First-principles data

Within HSE06 on r2SCAN geometries, an In atom (neighbours O at 2.10, 2.21, 2.27, 2.27, 2.27 and 2.43 Å; H at 2.31 Å; nearest metal Zn at 3.01 Å; 2.31 Å from the defect) at an O vacancy holding one H (charge 0; as H on metal; the missing O was bonded to 2 In and 1 Zn; nearest metals In at 1.8 Å, In at 1.9 Å, Zn at 2.2 Å, Zn at 2.5 Å and In at 3.5 Å) in amorphous InGaZnO4 of low density (5.24 g/cm³) (remark: a learned potential made the glass; this form is never the stable one in HSE06) is found to have a net s spin on the atom (in its PAW sphere) of 0.006 electrons, a net p spin on the atom (in its PAW sphere) of 0.003 electrons and a net d spin on the atom (in its PAW sphere) of 0.001 electrons.